First-principles data

Task: estimate the GGA-PBE result for ErMn₈Si₃ in C2/c, monoclinic.
Answer: E_f -0.3 eV atom⁻¹

Q: What does TPSS give for CdSnO₂ in P4mm, tetragonal (remark: doubtful: it includes the strain energy of another functional's geometry)?
A: The E_f is -1.0 eV atom⁻¹.

Task: estimate the MACE-MPA-0+D3(BJ) (machine-learned potential) result for AgH₄AsO₄ in P2/m, monoclinic.
Answer: E_f -0.9 eV atom⁻¹

Task: estimate the GGA-PBEsol result for Li₂La₂PbSi₂ in Cmc2₁, orthorhombic.
Answer: E_f -0.5 eV atom⁻¹

Q: What does rev-vdW-DF2 give for NbMo₃S₈ in P6̄m2, hexagonal?
A: The E_f is -1.1 eV atom⁻¹.

Task: estimate the r²SCAN result for ZnSiO₃ in Ibam, orthorhombic (started as C2/c).
Answer: E_f -2.4 eV atom⁻¹
As measured, ZnSiO3 (phase not stated) has a formation enthalpy of -1232 kJ/mol (298 K).

Task: estimate the GGA-PBEsol result for Pr2CuO4 in I4/mmm.
Answer: E_f -2.8 eV atom⁻¹

Task: estimate the r²SCAN result for Na₁₂In₂CuAgO₈ in Amm2, orthorhombic.
Answer: E_f -1.2 eV atom⁻¹

Q: What does GGA-PBEsol give for HfSiO₄ in F4̄3m, cubic?
A: The E_f is -3.1 eV atom⁻¹.
As measured, HfSiO4 (hafnon (zircon structure), I41/amd) has a formation enthalpy of -2050.6 kJ/mol, or -3.5422 eV/atom (298 K, drop solution calorimetry).

Q: What does GGA-PBE give for RuIrGeSi in P4mm, tetragonal (remark: doubtful: it includes the strain energy of another functional's geometry)?
A: The E_f is -0.3 eV atom⁻¹.

Task: estimate the GGA-PBE result for HfPtS₂Se₂ in P2/m, monoclinic (remark: doubtful: it includes the strain energy of another functional's geometry).
Answer: E_f -0.8 eV atom⁻¹

Q: What does MACE-MPA-0 (machine-learned potential) give for NiCuAl₂ in P4mm, tetragonal?
A: The E_f is -0.3 eV atom⁻¹.